Simulation summary

r²SCAN+rVV10 with HSE06 band edges run on triclinic potassium aluminum arsenide (K₃AlAs₂) (space group P1̄, triclinic), Si-on-Al substitution, crystallographic site 2i, (x, y, z) = (0.17, 0.11, 0.51) finished: transition level above valence band (+1/0) = 1.12 eV, transition level below conduction band (+1/0) = 0.03 eV
r²SCAN with HSE06 band edges run on BiGaTeO6 (space group P312), O vacancy (remark: further charges may be stable) finished: transition level above valence band (+2/0) = 1.22 eV, transition level below conduction band (+2/0) = 2.37 eV
r²SCAN with HSE06 band edges run on CaIn2F8 (space group C2/m), Ca on In's site (remark: further charges may be stable) finished: transition level above valence band (0/-1) = 1.96 eV, transition level below conduction band (0/-1) = 4.94 eV
DFT-HSE06 run on orthorhombic Ba₂ZnBi₂ intermetallic (space group Ibam, orthorhombic), vacant Ba site finished: transition level above valence band (0/-1) = 0.01 eV, transition level below conduction band (0/-1) = 0.54 eV, transition level above valence band (-1/-2) = 0.04 eV, transition level below conduction band (-1/-2) = 0.51 eV
DFT-HSE06 run on o-hafnia (space group Pca2₁, orthorhombic), defect pair of a Ti-on-Hf substitution and a vacant Hf site (remark: Ti_Hf–v_Hf(-5) may not be converged; Ti_Hf–v_Hf(-6) may not be converged; Ti_Hf–v_Hf can rearrange into a lower defect) finished: transition level above valence band (-5/-6) = 5.78 eV, transition level below conduction band (-5/-6) = 0.30 eV
r²SCAN with HSE06 band edges run on cubic hafnium disulphide (HfS₂) (space group Fd3̄m, cubic), F-on-S substitution finished: transition level above valence band (+1/0) = 1.43 eV, transition level below conduction band (+1/0) = 0.00 eV
DFT-HSE06 run on LaGeBO5 (space group P31), Be on B's site (remark: further charges may be stable) finished: transition level above valence band (+1/-1) = 1.06 eV, transition level below conduction band (+1/-1) = 5.03 eV
r²SCAN with HSE06 band edges run on TlAlGeS3 (space group P21/m), Ge on Al's site (remark: further charges may be stable) finished: transition level above valence band (+1/-1) = 0.20 eV, transition level below conduction band (+1/-1) = 0.91 eV
r²SCAN with HSE06 band edges run on monoclinic zirconium dioxide (space group P2₁/c, monoclinic), native Zr interstitial (remark: further charges may be stable) finished: transition level above valence band (+1/0) = 4.36 eV, transition level below conduction band (+1/0) = 0.84 eV
r²SCAN+rVV10 with HSE06 band edges run on RbNaS (space group P4/nmm), V on Na's site (remark: further charges may be stable) finished: transition level above valence band (+2/+1) = 1.69 eV, transition level below conduction band (+2/+1) = 1.77 eV, transition level above valence band (+1/0) = 3.18 eV, transition level below conduction band (+1/0) = 0.29 eV
DFT-HSE06 run on elpasolite Cs₂NaErCl₆, vacant Er site (remark: 4f levels left out) finished: transition level above valence band (+3/+1) = 0.59 eV, transition level below conduction band (+3/+1) = 6.13 eV, transition level above valence band (+1/-1) = 2.02 eV, transition level below conduction band (+1/-1) = 4.69 eV, transition level above valence band (-1/-3) = 2.80 eV, transition level below conduction band (-1/-3) = 3.91 eV
r²SCAN with HSE06 band edges run on tetragonal ordered Mg₀.₅Zn₀.₅S (space group P4̄m2, tetragonal), native S interstitial finished: transition level above valence band (+1/0) = 0.49 eV, transition level below conduction band (+1/0) = 3.32 eV, transition level above valence band (0/-2) = 3.32 eV, transition level below conduction band (0/-2) = 0.49 eV
DD-RSH-CAM run on monoclinic barium arsenide (Ba₃As₁₄) (space group P2₁/c, monoclinic), Sn-on-As substitution, reduced coordinates (0.34, 0.72, 0.72), position 4e (remark: further charges may be stable) finished: transition level above valence band (0/-1) = 0.44 eV, transition level below conduction band (0/-1) = 1.38 eV
r²SCAN with HSE06 band edges run on NaLuS2 (space group R-3m), Ni on Lu's site finished: transition level above valence band (+1/0) = 0.70 eV, transition level below conduction band (+1/0) = 2.58 eV, transition level above valence band (0/-1) = 0.95 eV, transition level below conduction band (0/-1) = 2.33 eV, transition level above valence band (-1/-2) = 2.95 eV, transition level below conduction band (-1/-2) = 0.32 eV
r²SCAN with HSE06 band edges run on α-Si3N4 (space group P31c), Be on Si's site, site 6c at 0.09 0.83 0.29 (remark: further charges may be stable) finished: transition level above valence band (0/-1) = 0.98 eV, transition level below conduction band (0/-1) = 5.15 eV, transition level above valence band (-1/-2) = 1.85 eV, transition level below conduction band (-1/-2) = 4.28 eV
DFT-HSE06 run on SnGeO4 (space group Cmmm), interstitial H finished: transition level above valence band (+1/0) = 2.95 eV, transition level below conduction band (+1/0) = 0.02 eV
DD-RSH-CAM run on 8H-ZnS (space group P63mc), interstitial Zn (remark: further charges may be stable) finished: transition level above valence band (+2/+1) = 2.74 eV, transition level below conduction band (+2/+1) = 1.36 eV, transition level above valence band (+1/0) = 2.98 eV, transition level below conduction band (+1/0) = 1.12 eV
r²SCAN with HSE06 band edges run on ternary skutterudite Ge₃Ir₂S₃ (space group R3̄, rhombohedral), vacant Ge site, 18f site, fractional coordinates 0.02, 0.18, 0.34 finished: transition level above valence band (0/-1) = 0.24 eV, transition level below conduction band (0/-1) = 1.35 eV, transition level above valence band (-1/-2) = 0.66 eV, transition level below conduction band (-1/-2) = 0.93 eV, transition level above valence band (-2/-3) = 1.26 eV, transition level below conduction band (-2/-3) = 0.33 eV
DD-RSH-CAM run on tetragonal potassium sodium beryllium oxide (K₂Na₄Be₂O₅) (space group P4₂/mnm, tetragonal), Mg-on-Na substitution, reduced coordinates (0, 0, 0.23), position 4e (remark: further charges may be stable) finished: transition level above valence band (+1/0) = 6.48 eV, transition level below conduction band (+1/0) = 0.14 eV
DD-RSH-CAM run on orthorhombic Ba₂Sn intermetallic (space group Pnma, orthorhombic), N-on-Sn substitution finished: transition level above valence band (+1/0) = 0.16 eV, transition level below conduction band (+1/0) = 0.08 eV
DFT-HSE06 run on rhombohedral potassium platinum sulfide (KPt₂S₃) (space group R3̄m, rhombohedral), vacant Pt site, reduced coordinates (0.5, 0, 0), position 9e (remark: further charges may be stable) finished: transition level above valence band (+2/0) = 0.55 eV, transition level below conduction band (+2/0) = 1.57 eV, transition level above valence band (0/-2) = 1.14 eV, transition level below conduction band (0/-2) = 0.98 eV
DD-RSH-CAM run on monoclinic silver zinc gallium telluride (AgZnGaTe₃) (space group Cm, monoclinic), N-on-Te substitution, 2a site at (0.83, 0, 0.08) finished: transition level above valence band (0/-1) = 0.03 eV, transition level below conduction band (0/-1) = 1.21 eV
PBE0 run on MgO (space group Fm-3m), N on O's site next to a vacancy of O (remark: N_O–v_O(+5) may not be converged) finished: transition level above valence band (+5/+2) = 0.49 eV
DFT-HSE06 run on orthorhombic Cu₂MgSiSe₂S₂ (space group Fmm2, orthorhombic), Zn-on-Cu substitution finished: transition level above valence band (+1/-1) = 2.24 eV, transition level below conduction band (+1/-1) = 0.17 eV
DFT-HSE06 run on hexagonal yttria (space group P3̄m1, trigonal), Hf-on-Y substitution (remark: further charges may be stable) finished: transition level above valence band (+1/-1) = 5.23 eV, transition level below conduction band (+1/-1) = 0.52 eV
r²SCAN with HSE06 band edges run on Li5ReO6 (space group C2/m), Mo on Re's site finished: transition level above valence band (+3/+1) = 0.92 eV, transition level below conduction band (+3/+1) = 2.68 eV, transition level above valence band (+1/0) = 1.23 eV, transition level below conduction band (+1/0) = 2.37 eV
DFT-HSE06 run on tetragonal silver indium selenide (AgIn₅Se₈) (space group P4̄2m, tetragonal), vacant Se site, 4n position, fractional coordinates 0.28, 0.28, 0.88 finished: transition level above valence band (+2/0) = 0.19 eV, transition level below conduction band (+2/0) = 0.99 eV
DFT-HSE06 run on YVO4 (space group I41/amd), N on O's site finished: transition level above valence band (+3/+2) = 0.69 eV, transition level below conduction band (+3/+2) = 3.88 eV, transition level above valence band (0/-1) = 2.25 eV, transition level below conduction band (0/-1) = 2.33 eV
r²SCAN with HSE06 band edges run on monoclinic barium copper cadmium sulfide (Ba₂Cu₂Cd₂S₅) (space group C2/m, monoclinic), Cd-on-Ba antisite finished: transition level above valence band (+1/0) = 0.19 eV, transition level below conduction band (+1/0) = 2.00 eV, transition level above valence band (0/-1) = 1.63 eV, transition level below conduction band (0/-1) = 0.56 eV, transition level above valence band (-1/-2) = 1.83 eV, transition level below conduction band (-1/-2) = 0.37 eV
r²SCAN+rVV10 with HSE06 band edges run on tetragonal strontium calcium bismuth nitride (SrCa₂BiN) (space group P4/mmm, tetragonal), vacant N site (remark: further charges may be stable) finished: transition level above valence band (+2/+1) = 0.57 eV, transition level below conduction band (+2/+1) = 0.26 eV, transition level above valence band (+1/0) = 0.82 eV, transition level below conduction band (+1/0) = 0.01 eV
DD-RSH-CAM run on orthorhombic Ba₂Si₅N₈ (space group Pmn2₁, orthorhombic), native Si interstitial (remark: further charges may be stable) finished: transition level above valence band (+4/+2) = 1.91 eV, transition level below conduction band (+4/+2) = 3.01 eV, transition level above valence band (+2/+1) = 3.34 eV, transition level below conduction band (+2/+1) = 1.57 eV, transition level above valence band (+1/0) = 3.51 eV, transition level below conduction band (+1/0) = 1.40 eV
r²SCAN with HSE06 band edges run on rhombohedral silicon oxide phosphate (Si₅O(PO₄)₆) (space group R3̄, rhombohedral), native Si interstitial finished: transition level above valence band (-1/-2) = 6.69 eV, transition level below conduction band (-1/-2) = 1.16 eV